Calculated properties

Crystal & Symmetry & Case & Method & Remark & Result \\
\hline
anatase titanium dioxide & I4_1/amd & yttrium replacing titanium, M_tot = 1 μ_B at q = 0, M_tot = 0 μ_B at q = -1 & HISS & the same atoms are lower as another defect; the host also self-traps holes; such barriers missed their lab check, and real ones can be far lower & classical hole-capture energy barrier from the crossing of the configuration-coordinate curves, initial charge -1 0.00 eV; E_b (Marcus), hole capture, q = -1 0.00 eV \\
Si3Ge (P-4m2) with Te on 3.12% of the Ge sites (3.8×10²⁰ cm⁻³) & - & ordered alloy, periodic array of neutral dopants, at the undoped r2SCAN lattice & r2SCAN & not checked against measurements; rough, as the carriers share unlike valleys & mean linear eigenstrain of the cell 0.104 %; fractional change in the c lattice constant if the supercell were relaxed 0.235 %; eigenstrain perpendicular to the c axis 0.039 %; doping-induced linear strain coefficient β (ε = βN) 2.77 Å3; calculated bandgap shift caused solely by the dopants' lattice strain -0.003 eV \\
AlTiN2 & I4_1/amd & helium trapped by the titanium vacancy, He next to 6 N, one Al atom moved from its own site to a site of Ti, including the vacancy's formation, He taken from He gas, removed Ti referred to the pure element & PBEsol on rescaled r2SCAN geometries & not checked against measurements & solution energy E_sol excluding zero-point energy 4.07 eV; energy of dissolution (r2SCAN ZPVE included) 4.19 eV \\
pristine Rh(111) slab & - & band of the Rh-Si stretch of Si bonded to three C and Rh (mixed with the skeletal bend at Si bonded to three C and Rh; one mode per cell) at the reacting site after the step SiMe3(NMe2) → SiMe3* + NMe2*, cell area 1.0 nm² & r2SCAN+rVV10 & the product may have lower forms & average length of the stretching bonds 2.366 Å; Cartesian spring constant between the bonded atoms along the internuclear axis 5.8 eV/Å²; band composition (share of the assigned motion) 49 % \\
wurtzite AlN & P63mc & Na on Al's site, charge +1, spin 3/2, about C3v symmetry, nucleus: N with 4 Al at 1.88 to 1.90 Å, 5.12 Å from the atom with the most spin, mean of 3 alike & HSE06 & - & isotropic part of the nitrogen-14 hyperfine tensor 0.27 MHz; nitrogen-14 anisotropic hyperfine parameter (A∥ − a)/2 0.36 MHz; C_Q(¹⁴N) 0.06 MHz; Voronoi spin population of the atom 0.018 electrons; PAW-sphere s spin population of the atom 0.001 electrons; l = 1 component of the spin population in the atom's PAW sphere 0.013 electrons \\
borosilicate glass with an atomic ratio B:Si = 4:15 (modeled as Si30B8O72) & - & one NH3 molecule & r2SCAN+rVV10 & not checked against measurements; the glass is a bond-switching model; in some cells a lower path may be missing & overall permeation barrier along the optimal minimum-energy path (MEP) through the glass, referenced to the isolated gas species (5-cell median) 0.54 eV; E_perm incl. ZPE (top of easiest path through the glass vs. free gas, median of 5 cells) 0.67 eV; activation energy for diffusion, from the most stable site to the top of the easiest path through the glass (median of 5 cells) 1.60 eV; median ZPE-corrected diffusion barrier over 5 cells, from the most stable site to the highest point of the easiest path through the amorphous network 1.54 eV \\
substitutional C at one Te site next to a vacant Te site in the same Te plane of freestanding single-layer 2H-MoTe2 & - & - & rev-vdW-DF2 & not checked against measurements & E_bind (neutral pair from neutral constituents, positive if bound) 0.04 eV \\
rutile germanium dioxide & - & gold at an interstitial site, in the lowest-energy configuration along its migration path & PBEsol & not checked against measurements & V_rel (q = +3, E_F = VBM) 26.1 Å3; V_rel (q = +3, E_F = CBM) 50.8 Å3 \\
zinc-blende gallium phosphide & - & nitrogen replacing phosphorus neighboring silicon replacing gallium, charge -1, Cs symmetry, local vibrational mode: the 3rd highest of 8, in a phonon gap & r2SCAN & its lab check passed, but had no case like this & isotopic shift Δν in the harmonic approximation (³⁰Si relative to ²⁸Si at the Si atom of the defect) -1.6 cm^-1; Δω_harm (¹⁴N → ¹⁵N at the defect N) -0.6 cm^-1 \\
a Ge dangling bond (backed by two Ge and one O) with added Cl near the interface of Al2O3 on Ge(001) & - & 0.2 Å into the Ge from interface 2, the lower (001) face of Ge against Al2O3 & HISS & one site in one model; the site was built around H, so may be tight; a lower structure may be missing; not checked against measurements & Cl binding energy at fixed charge state q = 0 (free-atom reference, positive = bound) 1.98 eV; Cl binding energy at fixed charge state q = -1 (free-atom reference, positive = bound) 1.20 eV; Cl detachment energy to a free atom (electron chemical potential at the Ge valence band top, positive if bound) 1.48 eV; Cl detachment energy to a free atom (electron chemical potential at Ge midgap, positive if bound) 1.95 eV; chlorine binding energy referenced to the free atom for a Fermi level at the germanium conduction band edge (positive when bound) 1.49 eV \\
excess Zr atom in non-crystalline Mo2C & - & largest interstitial voids as initial sites, relaxed, arithmetic mean over sites & r2SCAN & not checked against measurements; a learned potential made the glass & heat of solution relative to bulk Zr 0.09 eV \\
amorphous In-Zn oxide (In:Zn = 5:1) & - & In atom (bonded to 5 O; to 6 O without the defect; 2.40 Å from the defect) at an O vacancy (charge 0; the missing O was bonded to 3 In and 1 Zn; nearest metals In at 2.1 Å, Zn at 2.1 Å, In at 2.1 Å, In at 2.4 Å and In at 3.8 Å) & r2SCAN & not checked against measurements; a learned potential made the glass; it may ionize in a larger cell; with the core hole its sign may differ & initial-state In 1s core-level binding energy shift relative to the In average in the defect-free film 0.38 eV; In 1s binding energy shift without final-state effects, relative to the same atom in the absence of the defect 0.32 eV \\